When Ge2ZrSiO6 [P4/mmm] is calculated with PBEsol, the directional harmonic mean hole mass ⟨1/m_h*⟩⁻¹ is 1.428 m0.
We ran PBEsol on orthorhombic TiRb₂Cl₄Br₂ [Imm2] (remark: doubtful) and found that its directional harmonic mean hole mass ⟨1/m_h*⟩⁻¹ is 0.938 m0.